Calculated properties

MS0 predicts that Y substituting for Ba (9-fold site) in Ba5V5O14 (P-3m1) (1 in 5) (remark: doubtful: it includes the strain energy of another functional's geometry) has a ΔE_sub of 0.6 eV.
SevenNet-0 (machine-learned potential) predicts that substitutional lead on the barium site in cubic double perovskite ReZnBa2O6 (1 in every 8 substituted) has a ΔE_sub of 4.2 eV.
PBEsol gives Br substituting for Se in CdAl2S3Se (P1) (1 in 5) a ΔE_sub of 1.4 eV.
HSE06 predicts that substitutional barium on the strontium site in strontium palladium silver silicide (SrPdAgSi2) (I-4m2, #119) (1 in every 5 substituted) has a ΔE_sub of 0.4 eV.
WC predicts that Mg substituting for Sn in cubic BaSnO3 (Pm-3m) (1 in 8) (remark: doubtful: it includes the strain energy of another functional's geometry) has a ΔE_sub of 0.7 eV.
PBEsol predicts that substitutional cadmium on the indium site in indium gallium aluminum phosphide (InGa4AlP6) (C2, #5) (1 in every 4 substituted) (remark: doubtful) has a ΔE_sub of 1.0 eV.
r2SCAN gives substitutional aluminum on the magnesium site in MgPd2Ga intermetallic (Fm-3m, #225) (1 in every 8 substituted) a ΔE_sub of -0.2 eV.
r2SCAN gives substitutional lithium on the silver site in AgAsO3 (R-3, #148) (1 in every 8 substituted) a ΔE_sub of -3.3 eV.
HSE06 predicts that In substituting for Zn (site 4 of 5) in MgZn5S4Se2 (Cm) (1 in 10) (remark: doubtful: it includes the strain energy of another functional's geometry) has a ΔE_sub of 2.1 eV.
r2SCAN+SOC predicts that substitutional arsenic on the tin site (8-fold site) in La2Rh4AgSn3 intermetallic (C222, #21) (1 in every 9 substituted) (remark: doubtful: it includes the strain energy of another functional's geometry) has a ΔE_sub of -0.4 eV.
PBEsol predicts that substitutional zirconium on the scandium site (10-fold site) in Sc2PdZn5 intermetallic (P2_1/m, #11) (1 in every 8 substituted) has a ΔE_sub of 0.3 eV.
r2SCAN+rVV10 gives substitutional tungsten on the titanium site in titanium tantalum niobium carbide (TiTa2Nb5C4) (P3m1, #156) (1 in every 4 substituted) (remark: doubtful: it includes the strain energy of another functional's geometry) a ΔE_sub of 0.4 eV.